Calculated properties

1. orthorhombic BaBe₂(BO₃)₂ (Fddd), holes in the valence band: r2SCAN + spin-orbit coupling Seebeck coefficient at 900 K (doping 1e+18 per cm³) 809 μV/K, Seebeck coefficient at 900 K (doping 1e+19 per cm³) 611 μV/K, Seebeck coefficient at 900 K (doping 1e+20 per cm³) 413 μV/K, Seebeck coefficient at 900 K (doping 1e+21 per cm³) 218 μV/K